Within RPBE on rescaled r2SCAN geometries, the B-O interstitial pair in Ru (P6_3/mmc, hexagonal) (96-site cell, pair separation 2.44 Å, 2 common host neighbours, B with 6 and O with 4 Ru neighbours) (remark: not checked against measurements; may not be converged with the cell's size) is found to have a pair binding energy (positive when binding is favorable) of -0.235 eV.
single Zr atom on suspended single-layer 1T-HfSe2 with one V_Se in the top face was studied in rev-vdW-DF2 on r2SCAN+rVV10 geometries (remark: the same calculation in r2SCAN+rVV10 missed its lab check; a site away from the opening is lower), where its E_bind at the most favourable binding site, free-atom reference, positive when bound equals 5.22 eV and its energy of the lowest-energy site referenced to the adatom on the pristine sheet equals -0.09 eV.
Within PBEsol on rescaled r2SCAN geometries, the Cl-O pair (Cl off-centre on a vacant Ir site and O off-centre on a vacant Ir site) in Ir (Fm-3m) (108-site supercell, 3.04 Å apart, on lattice sites 3.85 Å apart, sharing no host neighbours, Cl beside 3 Ir, O beside 3 Ir) (remark: the same calculation in r2SCAN missed its lab check on indium's pairs in Cu and Ag; may include binding to the vacancies beside the guests; the interaction reaches far, so further shells and periodic images may matter) is found to have a pair binding energy (positive when binding is favorable) of 0.224 eV.
Within PBEsol on rescaled r2SCAN geometries, the Ti_Al-H_i pair in RuAl (Pm-3m, cubic) (CsCl-type structure, 108-site supercell, separation 1.90 Å, 2 shared host neighbours, H with 2 Ru and 1 Al neighbours) (remark: not checked against measurements) is found to have a pair binding energy (positive when binding is favorable) of 0.145 eV.
Within rev-vdW-DF2 on r2SCAN+rVV10 geometries, lone zinc atom on a free-standing one-layer 1H-MoTe2 membrane with one missing Te atom in the top face (remark: the same calculation in r2SCAN+rVV10 missed its lab check) is found to have an E_bind at the most favourable binding site, free-atom reference, positive when bound of 1.24 eV, a saddle-point energy for passing through, measured from the free-atom limit of 1.53 eV, an energy of the lowest-energy site referenced to the adatom on the pristine sheet of -1.10 eV and an energy at the through-sheet saddle point with respect to an adatom on the defect-free sheet of 1.67 eV.
Within r2SCAN+rVV10, single Cr atom on suspended 1H-MoS2 monolayer with a nearest opposite-face pair of S vacancies at 6% biaxial tension (remark: this method missed its lab check) is found to have an E_bind at the most favourable binding site, free-atom reference, positive when bound of 3.57 eV, a saddle-point energy for passing through, measured from the free-atom limit of -2.62 eV, an E_f at the lowest-energy site (μ_Cr = bulk Cr) of 0.18 eV, an energy relative to bulk Cr at the transition state for passing through of 1.13 eV, an energy of the lowest-energy site referenced to the adatom on the pristine sheet of -1.37 eV and an energy at the through-sheet saddle point with respect to an adatom on the defect-free sheet of -0.42 eV.
Within RPBE on rescaled r2SCAN geometries, the C-H interstitial pair in Co (Fm-3m, cubic) (supercell, N_sites = 108) (remark: not checked against measurements) is found to have a binding energy E_b in the most energetically favorable arrangement identified (positive values indicate attraction) of 0.031 eV.
A pair of substitutional Al and P atoms on the Mo sublattice of Mo (Im-3m, cubic) (supercell, N_sites = 108) was studied in DFT-r2SCAN (remark: this method missed its lab check on indium's pairs in Cu and Ag; may not be converged with the k-mesh), where its binding energy E_b in the most energetically favorable arrangement identified (positive values indicate attraction) equals 0.027 eV.
Within PBEsol on rescaled r2SCAN geometries, the defect pair of copper and off-center fluorine, each replacing one aluminum atom, in Al (Fm-3m, cubic) (4.51 Å pair in a 108-site cell, parent sites 4.88 Å apart, 1 host atom common to both first shells, F–Al coordination number 3) (remark: the same calculation in r2SCAN missed its lab check on indium's pairs in Cu and Ag; may include binding to the vacancy beside F; may not be converged with the k-mesh) is found to have a pair binding energy (positive when binding is favorable) of 0.034 eV.
Within HSE06-D3(BJ) on r2SCAN+rVV10 geometries, one B atom on free-standing monolayer h-BN with a six-atom hole (one ring) whose 6 rim atoms each carry one H (remark: barely checked against measurements; a lower state that displaces an atom of the sheet isn't counted) is found to have an E_ads at the preferred site (vs. isolated atom, > 0 if bound) of 1.10 eV and an energy of the deepest site relative to adsorption on the pristine sheet of -0.51 eV.
Within RPBE on rescaled r2SCAN geometries, the Mn_Al–O_Ni pair with O off-center in NiAl (Pm-3m, cubic) (CsCl-type, supercell with 108 lattice sites, 4.52 Å apart after relaxation, sites 4.75 Å apart in the perfect lattice, no host neighbours in common, O next to 4 Al and 1 Ni atoms) (remark: not checked against measurements; may include binding to the vacancy beside O) is found to have a pair binding energy (positive when binding is favorable) of 0.010 eV.
The Ni-B pair (Ni on Cu's site and interstitial B) in Cu (Fm-3m) (108-site supercell, 3.13 Å apart, sharing 3 host neighbours, B beside 6 Cu) was studied in PBEsol on rescaled r2SCAN geometries (remark: not checked against measurements; the lone B has another site of nearly the same energy; may not be converged with the k-mesh), where its pair binding energy (positive when binding is favorable) equals -0.017 eV.
Within HSE06+rVV10 on r2SCAN+rVV10 geometries, Ga adatom on free-standing graphene with a F-passivated six-atom pore (one ring missing), one F on each of the 6 rim atoms (remark: the same calculation in r2SCAN+rVV10 missed its lab check; a lower state that displaces an atom of the sheet isn't counted) is found to have an E_bind at the most favourable binding site, free-atom reference, positive when bound of 0.86 eV and an energy of the lowest-energy site referenced to the adatom on the pristine sheet of 0.14 eV.
one Sn atom on defect-free freestanding single-layer 1T-PtS2 was studied in HSE06+rVV10 on r2SCAN+rVV10 geometries (remark: the same calculation in r2SCAN+rVV10 missed its lab check; may not be converged; at its deepest site the atom has taken the place of one Pt, which it pushed off), where its E_bind at the most favourable binding site, free-atom reference, positive when bound equals 2.30 eV.
one H atom on free-standing monolayer 1H-WSe2 with one Se vacancy in the upper face was studied in HSE06-D3(BJ) on r2SCAN+rVV10 geometries (remark: barely checked against measurements), where its E_ads at the preferred site (vs. isolated atom, > 0 if bound) equals 2.69 eV and its adsorption energy referenced to ½ H2, at the deepest site equals -0.43 eV.